At the r2SCAN meta-GGA level, an O atom (bonded to 1 In, 1 Ga and 2 Zn; 3.42 Å from the defect) at an O vacancy holding one H (charge -1; as H on metal; the missing O was bonded to 1 In, 2 Ga and 1 Zn; nearest metals Ga at 1.8 Å, In at 2.0 Å, In at 2.2 Å, Zn at 2.5 Å and In at 3.2 Å) in amorphous indium gallium zinc oxide with an atomic ratio of In:Ga:Zn = 1:2:1 (remark: not checked against measurements; a learned potential made the glass; the structure isn't a minimum in HSE06; metals trap two of the electrons, and in HSE06 such forms are almost never as stable as charge +1; without the cell's charged background, about 0.2 eV higher per unit of positive charge; with the core hole its sign may differ) shows an initial-state O 1s binding-energy shift (relative to its element's mean in the defect-free film) of 0.59 eV and an initial-state O 1s binding-energy shift (relative to the same atom without the defect) of 0.38 eV.
At the optB86b-vdW on r²SCAN geometries level, Mo dissolved in cubic Cu (Fm-3m) (remark: the same calculation in r2SCAN missed its lab check on differences between solutes) shows an equilibrium activation energy of diffusion by vacancies, from its most stable site of 2.00 eV.
At the r²SCAN+rVV10 level, the reaction HfI4 → HfI3* + I* at a full inhibitor layer of 3-hexyne (bound by hexyne → C6H9* + ½ H2; 3.4 per nm²), less one molecule per cell, on bare W(110) slab (supercell area of 1.48 nm²) (remark: an unconfirmed saddle) shows a reacting Hf-I distance at the transition state of 4.28 Å, a reacting Hf-W distance at the transition state of 3.85 Å and a reacting I-W distance at the transition state of 2.89 Å.
At the HSE06-D3(BJ)//r²SCAN+rVV10 level, the reaction H* + H* → H2(g) (recombinative desorption) at an adatom and the nearest rest atom (N-H and Al-H) on H-covered AlN(0001)-2×2 with N adatoms (1.00 nm² cell) (remark: its k-points omit Γ, so the gap may be too wide) shows a lowest unoccupied level of the slab (after the step, with any gaseous product gone, relative to vacuum) of -2.48 eV.
According to PW6B95-D3(BJ)//ωB97X-D3(BJ), gaseous MoH3Cp has an energy of the singlet relative to the triplet of 0.7 kJ/mol.
At the HSE06 + Boltzmann transport with a constant relaxation time level, hexagonal Mg3Pd (P6_3cm) (relaxed using the r2SCAN functional) (remark: the same calculation in r2SCAN missed its lab check on Hall coefficients for a constant mean free path) shows an ordinary weak-field Hall coefficient at 295 K (negative if electron-like) (field along a) of 1.81 ×10⁻¹⁰ m³/C, an ordinary weak-field Hall coefficient at 295 K (negative if electron-like) (field along c) of -0.314 ×10⁻¹⁰ m³/C and an ordinary weak-field Hall coefficient at 295 K (negative if electron-like) (averaged over directions) of 1.10 ×10⁻¹⁰ m³/C.
At the PBEsol on r²SCAN+rVV10 geometries level, a free-standing (210) film of 2 cation layers cut from brookite (Pbca) TiO2 (indexed on a 9.2 × 5.4 × 5.1 Å cell, bare) (remark: not checked against measurements; these methods wrongly put other TiO2 phases below rutile) shows an energy relative to the bulk rutile (P42/mnm) phase of 346.2 meV per cation and an energy of the crystal that it was cut from relative to the bulk rutile (P42/mnm) phase of -41.9 meV per cation.
According to r2SCAN meta-GGA, polar Pca2₁ ZrO2 with cation-site fractions of 12.5% Y and 12.5% Ta (stress-free, single Zr24Y4Ta4O64 special quasirandom structure, collective polarization reversal through the Pbcm intermediate with oxygen crossing the cation planes) (remark: the same calculation in r2SCAN+rVV10 missed its lab check; real films switch at far lower fields) has an intrinsic coercive field from the path's steepest slope (forward) of 14.9 MV/cm and an intrinsic coercive field from the path's steepest slope (backward) of 15.4 MV/cm.
At the r²SCAN-D4/SMD//B3LYP-D4 level, the aqueous reaction Si(NH2)3(NHBH2) + HF → BH2(NH2) + SiF(NH2)3 (undissociated molecules at 1 mol/L in pure water, no explicit solvent) (remark: ωB97M-V favors borates' fluorination far too much, to judge by measurements; the continuum hydrates HF too weakly) shows a Gibbs energy of reaction at 25 °C of -107.2 kJ/mol.
At the HISS level, a peroxide defect (q = +2) formed by hole self-trapping in amorphous Ga-Zn oxide with Ga:Zn = 2:1 (within a few Å of an O site at E_V, initially d(O–Ga) = 1.85 Å and d(O–Zn) = 1.91, 1.94 Å) (remark: a learned potential made the glass; not checked against measurements, and a related check on crystals missed; a single hole may be bound too weakly; one site in one model) shows an effective correlation energy U of -1.23 eV.
According to DFT (PBEsol), ZrO2 in the non-polar Pbcn phase with Mo substituting on 12.5% of cation sites and cation vacancies on 6.25% of cation sites compensating the charge (zero external stress, random alloy modelled by one Zr26Mo4O64 SQS) (remark: not checked against measurements) has an energy relative to the polar Pca21 phase of 16.4 meV per formula unit.
According to r²SCAN+rVV10//rev-vdW-DF2, the reaction Rh(Cp)* → Rh* + (Cp)* on Si-terminated MnP-type RhSi(011) (axes b < a < c) (remark: this method puts whole depositions too far uphill) has a reaction energy (each species adsorbed separately) of 1.46 eV.
According to harmonic transition-state theory on optB88-vdW//rev-vdW-DF2, the surface reaction SiH4(ads) + Cl(ads) → SiH3(ads) + HCl(ads) on Ni/Si-terminated NiSi(111) (remark: the same calculation in rev-vdW-DF2 missed its lab check on barriers; DFT didn't follow the whole path) has a log10 of the forward rate constant in s⁻¹ (200 °C, per site at unit coverages) of -3.6, a log10 of the forward rate constant in s⁻¹ (300 °C, per site at unit coverages) of -1.1, a log10 of the forward rate constant in s⁻¹ (400 °C, per site at unit coverages) of 0.7 and a log10 of the backward rate constant in s⁻¹ (300 °C, per site at unit coverages) of 5.2.
According to PBE0-D3(BJ), the gas-phase reaction OsO → Os + O (remark: not checked against measurements; spin-orbit coupling is treated only roughly; a ground state's spin is unsure) has a bond dissociation enthalpy at 298 K of 496.4 kJ/mol and a reaction entropy at 298 K and 1 bar of 112 J/(mol K).
According to LAK + defect scattering theory, the F interstitial (F_i) in cubic CoSi2 (Fm-3m) (remark: not checked against measurements; may not be converged with the cell's size) has a residual resistivity in the dilute limit of 15.2 μΩ cm per at.%.
At the LC-ωPBE-D3(BJ)/SMD//B3LYP-D4 level, neutral Si–Ge bond hydrolysis in SiH(OH)2–GeH3 (SiGe cluster model) in water (associative mechanism, in pure water, 3 extra water molecules treated explicitly) (remark: this method missed its lab check) shows a Gibbs energy of the reactant complex relative to the separated reactants (25 °C) of 9.5 kJ/mol, a Gibbs energy of the first intermediate relative to the separated reactants (adduct, 25 °C) of 54.6 kJ/mol, a Gibbs energy of the second transition state relative to the separated reactants (Si-Ge breaks, 25 °C) of 92.8 kJ/mol, a Gibbs energy of the second intermediate relative to the separated reactants (with the bond broken and a new group on the center, 25 °C) of 80.7 kJ/mol, a Gibbs energy of the third intermediate relative to the separated reactants (with the bond broken and a new group on the center, 25 °C) of 69.7 kJ/mol and a Gibbs energy of the product complex relative to the separated reactants (25 °C) of -78.7 kJ/mol.
According to TASK on r²SCAN geometries, 4H-SiC (space group P6₃mc) with 0.781% of the C atoms replaced by As (3.8×10²⁰ cm⁻³) (ordered array of neutral impurities on hexagonal (h) sites, 4 nearest-neighbor Si, pure host's r2SCAN lattice, local symmetry 3m, spin-orbit coupling neglected) (remark: not checked against measurements; another form is close in energy, and other methods may prefer it) has a shift on doping of the lowest level into which the conduction band edge splits of -0.197 eV, a spectral weight of the lowest level into which the conduction band edge splits of 27 %, a shift on doping of the second-lowest level into which the conduction band edge splits of -0.011 eV and a spectral weight of the second-lowest level into which the conduction band edge splits of 66 %.
According to LC-ωPBE-D3(BJ)/SMD//B3LYP-D4 with no outer waters, the aqueous conversion of [LaF4(H2O)3]⁻ (distorted pentagonal bipyramidal, singlet) to [LaF4(H2O)]⁻ (trigonal bipyramidal, singlet) (equation balanced using liquid H2O) (remark: not checked against measurements) has a standard Gibbs energy change at 25 °C of -21.6 kJ/mol.
At the DD-r²SCAN level, As on N's site next to a vacancy of Ga in wurtzite GaN (P63mc) (net spin 1 μB at charge 0 and 0 μB at charge -1) (remark: the same atoms are lower as another defect; it has rearranged away from the named sites; other motions may carry the capture; the carrier changes its orbital on the way; one vibration describes it poorly; one charge is never the lowest (negative U); such barriers missed their lab check, and real ones can be far lower) shows a Marcus capture barrier (hole capture at charge -1) of 0.55 eV.
According to r²SCAN+rVV10, the reaction CH3* + H* → CH4(g) (recombinative desorption) at two neighbouring rebonded atoms at a step's foot (Si-CH3 and Ge-H) on rebonded SB-stepped Si(001)-2×1 surface (otherwise bare) (surface supercell of 4.73 nm²) (remark: this method missed its lab check on barriers; its electronic state is in doubt; the steps were kept buckled, though a level form with spins is lower in some methods) has an activation barrier of 2.58 eV.
At the HSE06 on r²SCAN+rVV10 geometries level, a 5-layer stack of BN in Ab Bc Cb Bc Ab stacking (sites lettered from the bottom, anions in capitals) (remark: not checked against measurements) shows a valence band maximum relative to the vacuum above (at K) of -6.623 eV, a share of the valence band maximum on layer 1 from the bottom of 50 %, a share of the valence band maximum on layer 2 from the bottom of 0.00 %, a share of the valence band maximum on layer 3 from the bottom of 0.00 %, a share of the valence band maximum on layer 4 from the bottom of 0.00 % and a share of the valence band maximum on layer 5 from the bottom of 50 %.
According to r²SCAN + T-matrix and Boltzmann transport, Mo on C's site in C (Fd-3m) (charge +1, 1 unpaired electron, no free-carrier scattering, 1e20 defects/cm³) (remark: this method missed its lab check on dopants that give free carriers; leaves out scattering by the defect's spin or reorientation; rough, as its electronic state depends on the k-points) has a mean phonon-defect scattering rate from the mass change alone (4 THz) of 3.3 ns⁻¹, a mean phonon-defect scattering rate from the mass change alone (6 THz) of 40 ns⁻¹, a mean phonon-defect scattering rate from the mass change alone (8 THz) of 610 ns⁻¹, a mean phonon-defect scattering rate from the mass change alone (12 THz) of 140 ns⁻¹, a mean phonon-defect scattering rate from the mass change alone (16 THz) of 65 ns⁻¹ and a mean phonon-defect scattering rate from the mass change alone (24 THz) of 76 ns⁻¹.
At the a collision-limit estimate on ωB97M(2)//PBE0-D3(BJ) level, the gas-phase reaction TiMe → Ti + Me (remark: not checked against measurements; a ground state's spin is unsure) shows a log10 of an upper bound on the high-pressure rate constant in s⁻¹ (200 °C) of -6.6, a log10 of an upper bound on the high-pressure rate constant in s⁻¹ (300 °C) of -2.7 and a log10 of an upper bound on the high-pressure rate constant in s⁻¹ (400 °C) of 0.1.
According to HSE06 on r²SCAN+rVV10 geometries, antipolar Pbca-Hf0.5Zr0.5O2 with 12.5% of the host cations replaced by ytterbium and 3.12% of the oxygen sites left vacant to compensate (zero external stress, random alloy modelled by one Hf14Zr14Yb4O62 SQS) (remark: not checked against measurements) has an energy relative to the polar Pca21 phase of 0.4 meV per formula unit.
According to r²SCAN+rVV10, isolated Cr atom on suspended pristine single-layer h-BN (at the saddle point for penetration through the sheet) has a deformation energy of the sheet of 12.14 eV.
According to r2SCAN meta-GGA, the 12 O atoms (those within 4 Å of the defect) at an O vacancy (charge +2; the missing O was bonded to 2 In and 1 Zn; nearest metals Zn at 2.0 Å, In at 2.1 Å, In at 2.3 Å, Zn at 2.7 Å and Zn at 3.1 Å) in InGaZnO4 (amorphous) (remark: not checked against measurements; a learned potential made the glass; without the cell's charged background, about 0.2 eV higher per unit of positive charge) has a mean initial-state O 1s binding-energy shift (relative to the same atoms without the defect) of 0.16 eV.
At the HSE06 (partly with r²SCAN force constants) + T-matrix and Boltzmann transport level, Bi on In's site in zinc-blende InP (F-43m) (neutral, 1e20 defects/cm³) (remark: the same calculation in r2SCAN missed its lab check; from a small supercell, whose images affect the defect strongly) shows a lattice thermal conductivity at 300 K (with only the defect's mass change) of 31.7 W/(m K) and a lattice thermal conductivity at 300 K (with only the defect's force-constant change) of 25.1 W/(m K).
According to HSE06 ΔSCF, an O atom (bonded to 1 Si at 1.66 Å and 2 Ga at 1.97 to 2.29 Å; 1.1 Å into the β-Ga2O3 from the interface) in a stack of SiO2 (amorphous) on Ga2O3(-201) (β phase) (remark: atoms' shifts narrowly missed their lab check; one small model of the interface) has a core-level O 1s binding-energy shift (relative to the mean line inside the β-Ga2O3) of 0.10 eV.
At the PBEsol on r²SCAN+rVV10 geometries level, a ferroelectric o-phase (Pca21) Hf0.5Zr0.5O2 (111) layer between two grounded Ru (0001) contacts (ordered alloy, 6 cation layers thick, Ru (hcp) strained to the film's in-plane lattice, single-domain state, abrupt interfaces, polarization zero at cubic fluorite) (remark: the same calculation in r2SCAN+rVV10 missed its lab check; includes any change in the interface's bonding) shows a change in the electron barrier on polarization switching (pointing away from the electrode minus toward it) of -0.19 eV.
At the DD-PBE0 level, F on O's site in amorphous In-Ga oxide (In:Ga = 1:2) (at an O site originally bonded to Ga at 1.81 Å, Ga at 1.86 Å, In at 2.06 Å, Fermi level at the conduction band minimum, against ½F2 and ½O2) (remark: a learned potential made the glass; not checked against measurements; one site in one model; the ion has left its site, so it's more like an interstitial near a neutral vacancy) shows a formation energy (charge -1) of 0.13 eV.
At the harmonic transition-state theory on optB88-vdW//rev-vdW-DF2 level, the step SiH4* + Br* → SiH3* + HBr* on NbSi2(10-12) with Si termination (remark: the same calculation in rev-vdW-DF2 missed its lab check on barriers; the surface itself rearranges; a lower path, on which other bonds change too, may exist; only an estimate, as no saddle converged) shows a log10 of the forward rate constant in s⁻¹ (200 °C, per site at unit coverages) of -4.8, a log10 of the forward rate constant in s⁻¹ (300 °C, per site at unit coverages) of -1.6, a log10 of the forward rate constant in s⁻¹ (400 °C, per site at unit coverages) of 0.7 and a log10 of the backward rate constant in s⁻¹ (300 °C, per site at unit coverages) of 6.9.
According to rev-vdW-DF2, cleavage of hydrogen from surface-bound SiHI, with SiI and H both staying adsorbed, on NiSi2(111) terminated by silicon has a Si-H distance in the transition state (breaking bond) of 1.90 Å, a magnitude of the transition state's imaginary frequency (rigid slab) of 689 cm-1, a net Bader charge on the adsorbate in the transition state of -0.22 e and a zero-point correction to the forward barrier of -0.09 eV.